Simulation summary

DFT-r2SCAN gives HfZr3N [Pmn21, No. 31] a volume of 19.2 Å³/atom.
r2SCAN, with independent particles gives Y2InGe2 [P4/mbm] a film's extinction coefficient k at 193 nm of 2.17 and a film's refractive index n at 193 nm of 1.21.
DFT-r2SCAN gives NbS [P-6m2, No. 187] a contrast of the reflectance between polarisations at 633 nm of 6 points, a mean ε2 of the transitions between bands from 800 to 2500 nm of 22.3, a mean absorption of a small sphere in water from 700 to 1350 nm of 9.3 μm² per μm³ and a mean absorption of a small sphere in water from 400 to 700 nm of 11.7 μm² per μm³.
r2SCAN+U+rVV10, with HSE06's ε∞ predicts that Y3WO7 [Cmcm, No. 63] has a highest vibration at Γ, with the longitudinal shift of 841 cm⁻¹ and a total width of the hyperbolic ranges of 397 cm⁻¹.
Slack's formula on r2SCAN's elastic constants predicts that chalcopyrite ZnGeP2 [I-42d] has a lattice thermal conductivity at 300 K by Slack's formula of 15.6 W/(m K). Experiment gives it a thermal conductivity of 0.35 W/(cm K), or 35 W/(m K) (chalcopyrite, single crystal).
DFT-r2SCAN predicts that HfSi2O6 [P42/mnm, No. 136] has a calculated band gap of 3.93 eV.
DFT-r2SCAN predicts that Zr2Co (332) [I4/mcm, No. 140] has a work function of 3.76 eV.
r2SCAN+rVV10 predicts that Nd2RuAl3 (20-21) [P63/mmc, No. 194] has a surface energy of 1.61 J/m2.
DFT-r2SCAN predicts that Zr3Ag4Zn2 [Cccm, No. 66] has a volume of 17.9 Å³/atom.
DFT-HSE06 predicts that Ba2YInSe5 [Cmc21, No. 36] has an energy of formation of -1.85 eV/atom.
DFT-r2SCAN predicts that Ho2Te3 [Fddd, No. 70] has a bulk modulus of 35 GPa.
Boltzmann equation in r2SCAN+rVV10 predicts that SiSeS [P21/c, No. 14] has a share of the lattice thermal conductivity that is tunnelling between modes at 300 K by the Boltzmann equation in r2SCAN of 2.20 %, a ratio of the best direction's lattice thermal conductivity to the worst's at 300 K by the Boltzmann equation in r2SCAN of 6.94, a lattice thermal conductivity in r2SCAN with dispersion forces at 300 K in the worst direction of 0.87 W/(m K), a mean width of the phonons, as a share of their frequency, in r2SCAN with dispersion forces at 300 K of 1.0 % and a mean lattice thermal conductivity at 300 K by the Boltzmann equation in r2SCAN of 3.30 W/(m K).
DFT-r2SCAN gives TaNbN [P4/nmm, No. 129] a bulk modulus of 269 GPa.
DD-r2SCANH with spin-orbit coupling predicts that Bi2TiO5 [Cmc21, No. 36] has a calculated band gap of 4.25 eV.
DFT-HSE06 predicts that ScMo2O6 [P21/c, No. 14] has a static permittivity of 28.1.
rev-vdW-DF2 gives GaAlN2 [P3m1, No. 156] a volume of 11.1 Å³/atom.
r2SCAN+D4 predicts that Ta3O7F [Cmmm, No. 65] has a volume of 12.0 Å³/atom.
Boltzmann equation in r2SCAN+U predicts that MnGe(P2O7)2 [P1, No. 1] (temperature: 300) (remark: without scattering by spins) has a mean lattice thermal conductivity in r2SCAN+U at 300 K of 6.29 W/(m K).
r2SCAN+rVV10 gives La3BiO [Pm-3m, No. 221] a volume of 25.7 Å³/atom.
DFT-r2SCAN predicts that Sr3MgZn3 [Imm2, No. 44] has a density of 3.73 g/cm³, an energy above competing phases of 45 meV/atom, a cohesive energy of 1.79 eV/atom and a states at Fermi level of 0.86 per eV per atom.
DFT-r2SCAN gives La2MoN3 [Immm, No. 71] a shear modulus of 80 GPa and a Young's modulus of 205 GPa.
DFT-r2SCAN predicts that LaMg4Cu [P-62m, No. 189] has a bulk modulus of 46 GPa.
Meep, on r2SCAN gives Dy2Ru3Ga9 [Cmcm, No. 63] a wire-grid extinction ratio at 365 nm of 39.4 dB and a wire-grid transmittance at 365 nm of 63 %.
r2SCAN+rVV10, with independent particles gives HgZnSn2Sb4 [I-4] a film's extinction coefficient k at 193 nm of 2.05, a film's refractive index n at 193 nm of 0.85 and a thickness for an optical density of 3 at 193 nm of 56 nm.